First-principles data

tetragonal Li2LaNpO2Se2 (space group P4mm)
functional: r2SCAN
average Bader volume per Li atom: 3.5 Å^3
average Bader volume per La atom: 19.8 Å^3
average Bader volume per Np atom: 20.5 Å^3
average Bader volume per O atom: 12.8 Å^3
average Bader volume per Se atom: 37.5 Å^3

hexagonal Y6ZnBi2 (space group P-62m)
functional: r2SCAN+rVV10
modulus of the bismuth nuclear quadrupole coupling e²Qq/h: 11.6 MHz
highest Bi NQR frequency: 1.94 MHz

triclinic Sb(CH3)(N3)2 (space group P-1), 121Sb nuclear gamma resonance (NGR) spectrum
functional: r2SCAN+rVV10
Sb Mössbauer isomer shift with respect to InSb: -4.97 mm/s
Sb quadrupole coupling constant: 31.53 mm/s
V_zz(Sb): -71.9 ×10²¹ V/m²
η_Q(Sb): 0.20

Ba5In2Al2IrO13Cl (space group P63/mmc)
functional: r2SCAN
electron effective mass in the ab plane: 5.2 mₑ

monoclinic BaCeBr6 (space group Cc)
functional: r2SCAN+rVV10
average Bader volume per Ba atom: 28.5 Å^3
average Bader volume per Ce atom: 18.8 Å^3
average Bader volume per Br atom: 40.0 Å^3

Mg2Co2P (space group P4/mbm)
functional: r2SCAN
⟨μ_spin(Co)⟩ including induced moments: 1.05 μB

trigonal Na2S2O6 (space group P-31m)
functional: r2SCAN
average Bader volume per Na atom: 8.4 Å^3
average Bader volume per S atom: 5.4 Å^3
average Bader volume per O atom: 17.7 Å^3

tetragonal Ni6SnAs (space group P4/mmm)
functional: r2SCAN
partial DOS of Ni 3d states at E_F per eV and Ni atom: 0.54
partial DOS of Sn 5s states at E_F per eV and Sn atom: 0.007
partial DOS of Sn 5p states at E_F per eV and Sn atom: 0.22
partial DOS of As 4s states at E_F per eV and As atom: 0.013
partial DOS of As 4p states at E_F per eV and As atom: 0.42

orthorhombic ZrRhPtCu (space group Pmmm)
functional: r2SCAN
ρ × λ (worst axis): 36.8 ×10⁻¹⁶ Ω m²

triclinic RbK2TiBr6 (space group P1)
functional: r2SCAN+U+rVV10
modulus of the titanium nuclear quadrupole coupling e²Qq/h: 52.7 MHz
highest Ti NQR frequency: 11.3 MHz

orthorhombic Sr6PS4 (space group Cmcm)
functional: r2SCAN+rVV10
V_zz(P): 3.94 ×10²¹ V/m²
η_Q(P): 0.97

Li2MgPdF6 (space group P1)
functional: r2SCAN
calculated smallest direct band-gap energy E_g,dir: 1.75 eV